Simulation summary

crystal & symmetry & theory & remark & result \\
\hline
Ca2AgFeO3Se & P4/nmm & r2SCAN & - & Se 4p PDOS per atom integrated over occupied states 5.1; centroid of the occupied Se 4p PDOS (E_VBM = 0) -2.30 eV \\
TiNiPd & C2/m & r2SCAN & - & optical reflectivity R at 450 nm 57 %; optical reflectivity R at 550 nm 51 %; optical reflectivity R at 633 nm 50 %; optical reflectivity R at 650 nm 49 % \\
Sr-Ni-Ir-Al compound Sr2NiIrAl4 & Amm2 & r2SCAN & - & mean Bader charge on strontium atoms 1.33 e; mean Bader charge on nickel atoms -2.87 e; mean Bader charge on iridium atoms -4.16 e; mean Bader charge on aluminum atoms 1.09 e \\
RaGdAgSe3 (radium gadolinium silver selenide) & Cmcm & r2SCAN+rVV10 shifted to the HSE06 gap & - & refractive index for 589 nm light polarised parallel to the a-axis 2.80; refractive index along the b axis at 589 nm 2.70; RI at 589 nm (along c) 2.78 \\
Ag2BeCl4 (silver beryllium chloride) & I-42m & HSE06 & - & calculated Eg^dir 4.46 eV; calculated band gap including spin-orbit coupling 3.68 eV \\
BaCoSi & P4/nmm & r2SCAN+rVV10 & - & modulus of rigidity (G) 17.7 GPa; Young's modulus 45.1 GPa; Poisson ratio (ν) 0.27; mass density 4.90 g/cm³; inverse volume compressibility 28.4 GPa; universal anisotropy 8.7 \\
Al2O12Si4 & P-1 & r2SCAN+rVV10 shifted to the HSE06 gap & - & refractive index for 589 nm light polarised at an angle of 27° to the a-axis 1.53; principal refractive index at 589 nm (61° from b) 1.53; principal index of refraction at λ = 589 nm with vibration direction 28° from c 1.58 \\
Zr3Rh2CuAl3 & P-62m & r2SCAN & metallic, and in good metals electrons carry most of the heat & bulk-to-shear modulus ratio 2.24; vl 5.95 km s⁻¹; transverse acoustic velocity 3.15 km s⁻¹; average sound speed v_avg 3.52 km s⁻¹; Debye temperature 408 K; minimum lattice contribution to the thermal conductivity 1.0 W/(m K) \\
Ti2MoPd & P4/mmm & r2SCAN & - & modulus of rigidity (G) 49.3 GPa; Young's modulus 135 GPa; Poisson ratio (ν) 0.37; mass density 7.92 g/cm³; inverse volume compressibility 173 GPa; universal anisotropy 0.84 \\
Ba-Mg-In compound BaMg2In3 & P6_3/mmc & r2SCAN & - & CIELAB lightness L* 86; CIELAB a* 0.00; color parameter b* 3; C* value in CIELAB color space 3 \\
CuPtSbS2 & Cmc21 & r2SCAN & - & ρλ along the worst axis 422 ×10⁻¹⁶ Ω m² \\
Zn(NH3)CO3 & Pna2_1 & r2SCAN+rVV10 & - & Vzz(N) -4.22 ×10²¹ V/m²; ηQ(N) 0.04; N quadrupolar coupling constant CQ (absolute value) 2.09 MHz; highest ν_NQR(N) 1.58 MHz \\
Tutton salt Rb2Ni(SeO4)2·6H2O & - & r2SCAN+U & - & absolute difference between majority- and minority-spin VBM energies 0.33 eV; width of the fully spin-polarized energy window above the CBM 0.01 eV \\
FeS4Yb2 thiospinel & - & r2SCAN & - & mean Bader charge on ytterbium atoms 1.76 e; mean Bader charge on iron atoms 1.33 e; mean Bader charge on sulfur atoms -1.21 e \\
Ba-Ir-Ga compound BaIrGa & P6_3/mmc & r2SCAN & - & unscreened Drude ħω_p 3.65 eV; lowest bare plasma energy over all polarisations 2.94 eV; position of the lowest plasmon resonance 10.75 eV; solar absorptance αs (opaque) 46 %; daylight transmittance of a 10 nm film 21 %; bandwidth of hyperbolic dispersion 0.00 eV \\
La6Mg5Zn & Cmmm & r2SCAN & - & daylight transmittance of a 10 nm film 27 %; bandwidth of hyperbolic dispersion 0.00 eV; mean imaginary part of the interband dielectric function from 800 to 2500 nm 32 \\